1. amorphous In-Ga-O with In:Ga = 1:1, O atom (bonded to 3 Ga at 1.90 to 1.96 Å), pristine, quenched model 2: DFT (r2SCAN) (remark: such values missed their lab check; a learned potential made the glass) C_Q(¹⁷O) 4.33 MHz, quadrupolar asymmetry 0.35
2. amorphous InGaZnO4, O atom (bonded to 1 In and 2 Ga; 2.80 Å from the defect) at an O vacancy (charge 0; the missing O was bonded to 1 In, 1 Ga and 1 Zn; nearest metals Ga at 1.8 Å, In at 2.1 Å, Zn at 2.4 Å, Ga at 2.8 Å and Ga at 3.2 Å): HSE06 on r2SCAN geometries (remark: such values missed their lab check; a learned potential made the glass; it may ionize in a larger cell) C_Q(¹⁷O) 6.09 MHz
3. In-Ga-Zn oxide (amorphous, 1:3:6 metal atomic ratio), O atom (bonded to 3 Ga; 3.34 Å from the defect) at interstitial H (charge +1; as a hydroxyl; nearest metals Zn at 2.4 Å, Ga at 2.4 Å, Ga at 2.5 Å, Ga at 2.5 Å and Zn at 2.6 Å): LAK on r2SCAN geometries (remark: such values missed their lab check; a learned potential made the glass; includes a lasting rearrangement of the glass) C_Q(¹⁷O) 5.72 MHz
4. amorphous In-Zn-O with In:Zn = 1:3, O atom (bonded to 1 In and 3 Zn; 3.78 Å from the defect) at interstitial H (charge -1; as a hydroxyl; nearest metals Zn at 2.0 Å, Zn at 2.2 Å, Zn at 2.6 Å, In at 2.6 Å and Zn at 2.7 Å): HSE06 on r2SCAN geometries (remark: such values missed their lab check; a learned potential made the glass; it may ionize in a larger cell; metals trap two of the electrons, and in HSE06 such forms are almost never as stable as charge +1) C_Q(¹⁷O) 2.63 MHz
5. amorphous In2O3, O atom (bonded to 4 In at 2.08 to 2.26 Å), pristine, quenched model 3: DFT (r2SCAN) (remark: such values missed their lab check; a learned potential made the glass) C_Q(¹⁷O) 1.64 MHz, quadrupolar asymmetry 0.85
6. amorphous In-Ga oxide (In:Ga = 3:1), O atom (bonded to 2 In and 1 Ga; 3.01 Å from the defect) at an O vacancy (charge +2; the missing O was bonded to 3 In and 1 Ga; nearest metals In at 2.4 Å, In at 2.4 Å, In at 2.7 Å, Ga at 3.0 Å and Ga at 3.5 Å): HSE06 on r2SCAN geometries (remark: such values missed their lab check; a learned potential made the glass; includes a lasting rearrangement of the glass) C_Q(¹⁷O) 5.48 MHz
7. In-Ga-Zn oxide (amorphous, 4:2:3 metal atomic ratio), O atom (bonded to 2 In and 1 Ga; 3.18 Å from the defect) at an O vacancy holding one H (charge -1; as H on metal; the missing O was bonded to 3 In and 1 Zn; nearest metals In at 1.9 Å, In at 2.2 Å, In at 2.2 Å, In at 2.4 Å and Zn at 2.9 Å): DFT (r2SCAN) (remark: such values missed their lab check; a learned potential made the glass; it may ionize in a larger cell; metals trap two of the electrons, and in HSE06 such forms are almost never as stable as charge +1) C_Q(¹⁷O) 4.00 MHz, quadrupolar asymmetry 0.73
8. In-Ga-Zn oxide (amorphous, 1:1:4 metal atomic ratio), O atom (bonded to 2 In, 1 Ga and 1 Zn at 1.83 to 2.55 Å), pristine, quenched model 3: LAK on r2SCAN geometries (remark: such values missed their lab check; a learned potential made the glass) C_Q(¹⁷O) 2.97 MHz
9. In-Ga-Zn oxide (amorphous, 10:1:1 metal atomic ratio), O atom (bonded to 3 In and 1 Zn; 3.07 Å from the defect) at interstitial H (charge -1; as a hydroxyl; nearest metals In at 2.6 Å, Ga at 2.7 Å, In at 2.7 Å, In at 3.1 Å and Zn at 3.2 Å): HSE06 on r2SCAN geometries (remark: such values missed their lab check; a learned potential made the glass; metals trap two of the electrons, and in HSE06 such forms are almost never as stable as charge +1; includes a lasting rearrangement of the glass) C_Q(¹⁷O) -1.79 MHz
10. In-Ga-Zn oxide (amorphous, 3:1:1 metal atomic ratio), O atom (bonded to 2 In and 1 Ga at 1.88 to 2.15 Å) (the higher in coupling of 2 such), pristine, quenched model 4: r2SCAN with semicore states (remark: such values missed their lab check; a learned potential made the glass) C_Q(¹⁷O) 3.30 MHz
11. amorphous In-Ga-Zn oxide (In:Ga:Zn = 2:1:1), O atom (neighbours Ga at 1.86 Å (which has 5 O), Zn at 1.87 Å (4 O), In at 2.05 Å (5 O); 2.51 Å from the defect) at an O vacancy (charge +2; the missing O was bonded to 2 In and 2 Zn; nearest metals Zn at 2.2 Å, Zn at 2.4 Å, In at 2.5 Å, In at 2.7 Å and Ga at 2.9 Å): HSE06 on r2SCAN geometries (remark: such values missed their lab check; a learned potential made the glass; includes a lasting rearrangement of the glass) C_Q(¹⁷O) 3.84 MHz, quadrupolar asymmetry 0.08
12. amorphous In-Ga-Zn oxide (In:Ga:Zn = 4:1:1), O atom (bonded to 3 In and 1 Ga; 3.94 Å from the defect) at interstitial H (charge -1; as a hydroxyl; nearest metals In at 2.3 Å, Zn at 2.4 Å, In at 2.5 Å, Zn at 2.5 Å and In at 2.7 Å): LAK on r2SCAN geometries (remark: such values missed their lab check; a learned potential made the glass; it may ionize in a larger cell; metals trap two of the electrons, and in HSE06 such forms are almost never as stable as charge +1; the sign means little, as η is near 1) C_Q(¹⁷O) -1.93 MHz
13. In-Ga-Zn oxide (amorphous, 1:3:2 metal atomic ratio), O atom (bonded to 1 In and 2 Zn; 3.97 Å from the defect) at interstitial H (charge +1; as a hydroxyl; nearest metals Zn at 2.4 Å, Zn at 2.5 Å, In at 2.6 Å, Ga at 2.6 Å and In at 2.7 Å): HSE06 on r2SCAN geometries (remark: such values missed their lab check; a learned potential made the glass) C_Q(¹⁷O) 4.90 MHz
14. In-Ga-Zn oxide (amorphous, 1:1:2 metal atomic ratio), O atom (bonded to 2 In, 1 Ga and 1 Zn at 2.03 to 2.19 Å), pristine, quenched model 3: DFT (r2SCAN) (remark: such values missed their lab check; a learned potential made the glass) C_Q(¹⁷O) 3.26 MHz, quadrupolar asymmetry 0.50
15. In-Ga-Zn oxide (amorphous, 2:2:1 metal atomic ratio), O atom (bonded to 3 In and 1 Ga; 3.79 Å from the defect) at interstitial H (charge -1; as H on metal; nearest metals Zn at 1.9 Å, In at 1.9 Å, In at 2.1 Å, In at 3.2 Å and In at 3.3 Å): HSE06 on r2SCAN geometries (remark: such values missed their lab check; a learned potential made the glass; usually not the lowest form at this charge) C_Q(¹⁷O) -2.83 MHz
16. amorphous In-Ga-O with In:Ga = 2:1, O atom (bonded to 3 Ga; 2.59 Å from the defect) at interstitial H (charge -1; as a hydroxyl; nearest metals Ga at 2.3 Å, In at 2.6 Å, Ga at 2.7 Å, In at 3.0 Å and Ga at 3.5 Å): HSE06 on r2SCAN geometries (remark: such values missed their lab check; a learned potential made the glass; it may ionize in a larger cell; metals trap two of the electrons, and in HSE06 such forms are almost never as stable as charge +1; includes a lasting rearrangement of the glass) C_Q(¹⁷O) 4.62 MHz
17. In-Ga-Zn oxide (amorphous, 5:1:6 metal atomic ratio), O atom (bonded to 1 In and 2 Zn; to 2 In and 2 Zn without the defect; 3.02 Å from the defect) at an O vacancy holding two H (charge +2; as one H on metal and a hydroxyl; the missing O was bonded to 1 In, 1 Ga and 1 Zn; nearest metals Zn at 1.7 Å, Ga at 2.0 Å, In at 2.8 Å, Zn at 3.3 Å and Zn at 3.3 Å): HSE06 on r2SCAN geometries (remark: such values missed their lab check; a learned potential made the glass) C_Q(¹⁷O) 3.90 MHz